Compound  System  Theory  Remark  Site-projected moment of In (Hirshfeld scheme) [μ_B]  net spin magnetization [μ_B]
In adatom on freestanding O-doped divacancy graphene with 4 O atoms substituted at the vacancy edge  where it lands  r2SCAN+rVV10  the spin state depends on the k-mesh  0.00  0